DFT results

1. NaAlSe2 (I4/mcm), p-type carriers: HSE06 + SOC thermoelectric power at 900 K and a carrier density of 1e+18 cm⁻³ 742 μV K⁻¹, thermoelectric power at 900 K and a carrier density of 1e+19 cm⁻³ 544 μV K⁻¹, thermoelectric power at 900 K and a carrier density of 1e+20 cm⁻³ 347 μV K⁻¹, thermoelectric power at 900 K and a carrier density of 1e+21 cm⁻³ 156 μV K⁻¹
2. Ba3Ga4O9 (P-1), electron carriers: HSE06 + SOC thermoelectric power at 900 K and a carrier density of 1e+18 cm⁻³ -515 μV K⁻¹, thermoelectric power at 900 K and a carrier density of 1e+19 cm⁻³ -319 μV K⁻¹, thermoelectric power at 900 K and a carrier density of 1e+20 cm⁻³ -141 μV K⁻¹